crystal & space group & method & result \\
\hline
WMo2O6 & No. 60 & Boltzmann equation in r2SCAN+U & relative contribution of phonon coherences to the lattice thermal conductivity at 300 K (BTE, r2SCAN+U) 2.56 %; mean phonon Γ/ω at 300 K (r2SCAN+U BTE) 0.89 % \\
Pt2TiO6 & No. 60 & Boltzmann equation in r2SCAN+U & relative contribution of phonon coherences to the lattice thermal conductivity at 300 K (BTE, r2SCAN+U) 1.43 %; κ_L,max/κ_L,min at 300 K from the r²SCAN+U phonon BTE 1.97; r2SCAN+U BTE phonon thermal conductivity κ_ph in the direction of poorest heat conduction at 300 K 15.84 W/(m K); mean phonon Γ/ω at 300 K (r2SCAN+U BTE) 0.88 %; orientation-averaged phonon thermal conductivity at T = 300 K from r²SCAN+U Boltzmann transport calculations 24.18 W/(m K) \\
orthorhombic SrCuO2 & - & Boltzmann equation in r2SCAN+U & relative contribution of phonon coherences to the lattice thermal conductivity at 300 K (BTE, r2SCAN+U) 3.67 %; r2SCAN+U average phonon linewidth-to-frequency ratio at 300 K 2.2 % \\
tenorite (CuO) & - & Boltzmann equation in r2SCAN+U & relative contribution of phonon coherences to the lattice thermal conductivity at 300 K (BTE, r2SCAN+U) 0.39 %; r2SCAN+U average phonon linewidth-to-frequency ratio at 300 K 0.9 % \\